First-principles data

Task: estimate the HSE06 result for Al on Hf's site in a stack of monoclinic HfO2(010) between TiN(001) electrodes with 3.7 more O per nm² (distance to the outermost electrode plane 10.8 Å, interface 2, in HfO2 (monoclinic), coordination 7 O, sheet density 9.4×10¹³ cm⁻²) (remark: one site in one model; a hybrid's energy for a metal is a doubtful reference; not checked against measurements).
Answer: formation enthalpy at the electrode's Fermi energy, relative to fcc Al and hcp Hf metals 2.55 eV